Ge-substituted cubic BN (F-43m) ([Ge] = 1.3×10²¹ cm⁻³, 1.56% of N sites), ordered doping, neutral 3m-symmetry centers, lattice parameters constrained to undoped r2SCAN values, excluding spin-orbit coupling | r2SCAN meta-GGA (remark: not checked against measurements; another form is close in energy, and other methods may prefer it) | calculated mean energy of the lowest minority-spin Ge p level in the gap (above the valence band edge) 1.81 eV | calculated bottom of the lowest minority-spin Ge p level in the gap (above the valence band edge) 1.64 eV | calculated top of the lowest minority-spin Ge p level in the gap (above the valence band edge) 2.05 eV | filling of the lowest minority-spin Ge p level in the gap 100 % | share on Ge of the lowest minority-spin Ge p level in the gap 35 %